Calculations on NdScGe [I4/mmm] with DFT-r2SCAN yield a lightness in the CIE L*a*b* color space of 74, a redness (a*) of 3, a CIELAB yellow-blue coordinate b* of 2 and a CIELAB chroma of 4.
Calculations on MgIn5Sn2 [Pbam, no. 55] with DFT-r2SCAN yield a lightness in the CIE L*a*b* color space of 95, a redness (a*) of 0.00, a CIELAB yellow-blue coordinate b* of 0.00 and a CIELAB chroma of 0.00.